First-principles data

| Formula | Symmetry | System | Method | Remark | Result |
|---|---|---|---|---|---|
| Si3N4 on the polar planes of GaN | - | Si atom (bonded to 2 N at 1.76 to 1.77 Å and 2 Si at 2.41 to 2.48 Å; 1.8 Å from the defect's centre; 4.5 Å into the amorphous Si3N4 from the interface at the Ga face (0001) of GaN) at an N vacancy (charge -1; 5.1 Å into the amorphous Si3N4 from the interface at the Ga face (0001) of GaN) in a stack | PBEsol ΔSCF on HSE06 geometries | atoms' shifts narrowly missed their lab check; one small model of the interface; includes a wider rearrangement of the stack; atoms move off their sites; a lower structure may be missing; the frozen core made Si's shifts 12% too large in test molecules | ΔBE (Si 2p, same atom, with defect minus without) -1.50 eV; Si 2p initial-state shift referenced to the same atom without the defect -0.88 eV; contribution of final-state screening to the silicon 2p XPS shift compared with the same atom without the defect -0.62 eV |
| saddle-point configuration for an inward O hop at the Sc-terminated ScSi(010) surface | - | axes c < a < b, the most weakly bound atom of an adsorbed layer of 5.2 O atoms/nm² (3 per cell), with the others left on the surface, between its most stable site on the surface and that up to 2.15 Å deep | rev-vdW-DF2 | - | Δr_max of the host atoms (due to all O in the cell) 0.30 Å; energy needed to deform the host lattice to accommodate all O atoms in the cell 0.90 eV |
| Pd2Al3 | No. 164 | D513 structure, in tension along [2-1-10], other stresses relaxed | DFT (r2SCAN) | not checked against measurements; in r2SCAN an instability sets in before the peak | engineering strain at the peak of the tensile stress–strain curve 20 % |
| single added Mo atom in borophosphosilicate glass of composition B:P:Si = 3:2:14 | - | charge +3, Fermi level at mid-gap, mean over cells' lowest sites | DFT (r2SCAN) | not checked against measurements; the glass is a bond-switching model | E_sol vs. bulk Mo 6.72 eV; solution energy relative to a free Mo atom 1.10 eV |